DFT results

1. amorphous In-Ga mixed oxide with a molar In-to-Ga ratio of 1:2, Ga atom (bonded to 4 O at 1.84 to 1.88 Å), non-defective cell, melt-quench realization 1: r2SCAN (remark: such values missed their lab check; a learned potential made the glass) NQCC C_Q for Ga-71 -16.0 MHz, quadrupolar asymmetry 0.82
2. amorphous Ga₂O₃, Ga atom (neighbours O at 1.83, 1.84 and 1.85 Å; H at 1.61 Å; nearest metal Ga at 2.91 Å; 1.61 Å from the defect) at an O vacancy holding one H (charge +1; as H on metal; the missing O was bonded to 3 Ga; nearest metals Ga at 1.7 Å, Ga at 1.9 Å, Ga at 2.1 Å, Ga at 3.3 Å and Ga at 3.4 Å): r2SCAN (remark: such values missed their lab check; a learned potential made the glass) NQCC C_Q for Ga-71 6.6 MHz, quadrupolar asymmetry 0.46
3. reduced-density amorphous InGaZnO₄ (ρ = 5.24 g cm⁻³), Ga atom (bonded to 4 O; 3.70 Å from the defect) at an O vacancy holding one H (charge -1; as H on metal; the missing O was bonded to 1 In and 2 Zn; nearest metals Zn at 1.9 Å, In at 2.4 Å, Zn at 2.8 Å, Ga at 3.2 Å and Ga at 3.4 Å): HSE06 on r2SCAN geometries (remark: such values missed their lab check; a learned potential made the glass; metals trap two of the electrons, and in HSE06 such forms are almost never as stable as charge +1) NQCC C_Q for Ga-71 13.8 MHz
4. a-In–Ga–Zn–O with cation ratio In:Ga:Zn = 1:2:1, Ga atom (bonded to 5 O at 1.85 to 2.04 Å) (the higher in coupling of 2 such), non-defective cell, melt-quench realization 2: HSE06 on r2SCAN geometries (remark: such values missed their lab check; a learned potential made the glass) NQCC C_Q for Ga-71 13.7 MHz
5. amorphous Ga-Zn oxide (Ga:Zn = 5:1), Ga atom (bonded to 5 O at 1.84 to 2.08 Å), defect-free, quenched sample 2: r2SCAN with semicore states (remark: such values missed their lab check; a learned potential made the glass) NQCC C_Q for Ga-71 -25.9 MHz
6. amorphous In-Ga oxide (In:Ga = 1:5), Ga atom (bonded to 4 O at 1.82 to 1.89 Å), defect-free, quenched sample 1: LAK on r2SCAN geometries (remark: such values missed their lab check; a learned potential made the glass) NQCC C_Q for Ga-71 -15.0 MHz
7. amorphous In-Ga-Zn oxide (In:Ga:Zn = 1:3:2), Ga atom (with a share of the trapped electrons; neighbours O at 1.85, 1.88 and 1.98 Å; nearest metal Ga at 2.40 Å; 5.26 Å from the defect) at interstitial H (charge -1; as a hydroxyl; nearest metals Zn at 2.6 Å, In at 2.6 Å, In at 2.7 Å, Ga at 3.0 Å and Ga at 3.1 Å): r2SCAN (remark: such values missed their lab check; a learned potential made the glass; metals trap two of the electrons, and in HSE06 such forms are almost never as stable as charge +1) NQCC C_Q for Ga-71 -23.3 MHz, quadrupolar asymmetry 0.79
8. amorphous In-Ga mixed oxide with a molar In-to-Ga ratio of 2:1, Ga atom (bonded to 5 O; 3.92 Å from the defect) at interstitial H (charge +1; as a hydroxyl; nearest metals In at 2.5 Å, In at 2.6 Å, Ga at 2.6 Å, In at 2.6 Å and In at 2.7 Å): HSE06 on r2SCAN geometries (remark: such values missed their lab check; a learned potential made the glass) NQCC C_Q for Ga-71 10.4 MHz
9. a-In–Ga–Zn–O with cation ratio In:Ga:Zn = 3:1:2, Ga atom (bonded to 5 O; 3.95 Å from the defect) at an O vacancy holding one H (charge -1; as H on metal; the missing O was bonded to 2 In, 1 Ga and 1 Zn; nearest metals Zn at 1.9 Å, Ga at 2.0 Å, In at 2.1 Å, In at 2.4 Å and Ga at 3.4 Å): r2SCAN (remark: such values missed their lab check; a learned potential made the glass; it may ionize in a larger cell; metals trap two of the electrons, and in HSE06 such forms are almost never as stable as charge +1) NQCC C_Q for Ga-71 -22.9 MHz, quadrupolar asymmetry 0.61
10. amorphous In-Ga mixed oxide with a molar In-to-Ga ratio of 3:1, Ga atom (bonded to 5 O; 3.90 Å from the defect) at an O vacancy holding one H (charge -1; as H on metal; the missing O was bonded to 1 In and 2 Ga; nearest metals Ga at 1.7 Å, Ga at 1.9 Å, In at 2.0 Å, In at 3.2 Å and Ga at 3.2 Å): r2SCAN (remark: such values missed their lab check; a learned potential made the glass; it may ionize in a larger cell; metals trap two of the electrons, and in HSE06 such forms are almost never as stable as charge +1) NQCC C_Q for Ga-71 9.0 MHz, quadrupolar asymmetry 0.48
11. a-In–Ga–Zn–O with cation ratio In:Ga:Zn = 2:1:1, Ga atom (bonded to 4 O; 2.33 Å from the defect) at an O vacancy holding two H (charge +2; as one H on metal and a hydroxyl; the missing O was bonded to 1 In, 1 Ga and 2 Zn; nearest metals In at 1.8 Å, Zn at 2.0 Å, Zn at 2.2 Å, Ga at 2.4 Å and Zn at 3.6 Å): r2SCAN (remark: such values missed their lab check; a learned potential made the glass) NQCC C_Q for Ga-71 20.5 MHz, quadrupolar asymmetry 0.46
12. amorphous In-Ga-Zn oxide (In:Ga:Zn = 3:2:1), Ga atom (bonded to 5 O at 1.87 to 2.12 Å), defect-free, quenched sample 1: LAK on r2SCAN geometries (remark: such values missed their lab check; a learned potential made the glass) NQCC C_Q for Ga-71 -14.8 MHz